Computed values

Within hybrid DFT (HSE06), Sc3P2Bi (P63/mmc) (-4.5% uniaxial strain along [0001], other dimensions held) (remark: doubtful: the average over energy may be far from the value at the Fermi level itself, and can even change the other way) is found to have a density of states within about 0.4 eV of the Fermi level of 0.264 states/eV per atom.
MgCd3S4 (I-42m) was studied in DFT (PBEsol), where its formation energy equals -0.8 eV per atom.
hexagonal In₂SnO (P6₃/mmc, hexagonal) was studied in MACE-MPA-0 (machine-learned potential), where its formation energy equals -0.5 eV per atom.
Within DFT (PBEsol), tetragonal Mg₂PdAl (P4/mmm, tetragonal) is found to have a formation energy of -0.4 eV per atom.
Within Stillinger-Weber (force field), trigonal Cd₆S₂SeTe₃ (P3m1, trigonal) is found to have a lowest optical phonon at the zone centre (negative if imaginary) of 30.91 cm⁻¹.
Within AM05, Y3CoZn2 (P4/mmm) (at 3 GPa) is found to have a net magnetic moment of 0.1 μB per atom.
Within MACE-MPA-0 (machine-learned potential), VMnFeGa (P-43m) is found to have a volume of 12 Å³ per atom.
CdPb7Te8 (R3m) was studied in DFT (PBEsol), where its formation energy equals -0.2 eV per atom.
RbSrSb (P63/mmc) (on the lattice of KSrSb) was studied in MACE-MPA-0 (machine-learned potential), where its bulk modulus equals 30 GPa.
triclinic FeRh₂S₄ (P1̄, triclinic) (in the FeRh₂Se₄ lattice) was studied in DFT (r2SCAN), where its net magnetic moment equals 0.0 μB per atom.
trigonal ordered Sr₀.₅Ca₀.₅O (P3̄m1, trigonal) was studied in DFT-LDA (remark: doubtful: it includes the strain energy of another functional's geometry), where its energy relative to the P-3m1 order with 25% unlike pairs equals 0.749 meV/atom.
monoclinic HfTi₂Zn₂Al₂ (Cm, monoclinic) (ordering with Cm symmetry, 70% of pairs unlike) was studied in r2SCAN+SOC (remark: doubtful: it includes the strain energy of another functional's geometry), where its energy relative to the Cmmm order equals -0.686 meV/atom.
Within DFT (PBEsol), MgZrPd2 (Cmmm) (+4.5% biaxial strain in the (100) plane) is found to have a volume of 18 Å³ per atom.
rhombohedral ordered Al₂Si₁.₅Ge₀.₅O₇ (R3̄m, rhombohedral) was studied in hybrid DFT (HSE06), where its density equals 4.298 g/cm³, its mean distance to the nearest neighbour equals 1.827 Å, its lattice constant a equals 6.214 Å, its lattice constant c equals 16.94 Å and its mean distance from the Al site to its first shell of neighbours equals 2.183 Å.
Within r2SCAN+rVV10, trigonal PdAuBi₂ (P3̄m1, trigonal) (at p = 2 GPa) is found to have a volume of 23 Å³ per atom.
orthorhombic TaAu₃ (Pmmn, orthorhombic) was studied in DFT (r2SCAN), where its density of states within about 0.2 eV of the Fermi level equals 0.314 states/eV per atom, its shear modulus (Hill average) equals 62.47 GPa, its Young's modulus (Hill average) equals 169.2 GPa, its Poisson's ratio (Hill average) equals 0.354, its longitudinal speed of sound in a polycrystal equals 3.861 km/s and its transverse speed of sound in a polycrystal equals 1.834 km/s.
TaZrW2C3 (R3m) was studied in PET-OMat-S (machine-learned potential), where its elastic constant C44 equals 56.87 GPa, its Poisson's ratio (Hill average) equals 0.353, its longitudinal speed of sound in a polycrystal equals 5.335 km/s, its transverse speed of sound in a polycrystal equals 2.544 km/s and its elastic Debye temperature equals 368.1 K.
Within GAM, orthorhombic FeCdGa₅ (Ama2, orthorhombic) (remark: doubtful: it includes the strain energy of another functional's geometry) is found to have a formation energy of -0.1 eV per atom.
Within rev-vdW-DF2, trigonal NbMo₃Se₆Te₂ (P3m1, trigonal) is found to have a volume of 22 Å³ per atom.
Within HISS, monoclinic WZr₂Se₃Te₃ (Cm, monoclinic) (at p = 4 GPa) is found to have a density of states within about 0.2 eV of the Fermi level of 0.323 states/eV per atom.
Within hybrid DFT (HSE06), hexagonal YAgAl (P6̄2m, hexagonal) is found to have a density of states within about 0.2 eV of the Fermi level of 0.493 states/eV per atom and an energy relative to the Imm2 structure of 34.70 meV/atom.
Within MACE-MPA-0 (machine-learned potential), monoclinic Ca₂BiTaO₆ (C2/m, monoclinic) is found to have a bulk modulus of 133 GPa.
Within DFT (r2SCAN), YGa2 (I41/amd) is found to have an elastic constant C33 of 197.6 GPa, an elastic constant C44 of 58.61 GPa, a Poisson's ratio (Hill average) of 0.223, a longitudinal speed of sound in a polycrystal of 5.130 km/s, a transverse speed of sound in a polycrystal of 3.062 km/s and an elastic Debye temperature of 366.6 K.
Ti2V2C3 (R3m) (-1% biaxial strain in the (0001) plane) was studied in DFT (PBEsol), where its density of states within about 0.2 eV of the Fermi level equals 0.471 states/eV per atom, its energy relative to the unstrained cell equals 3.058 meV/atom and its mean in-plane stress, positive in tension equals -4.680 GPa.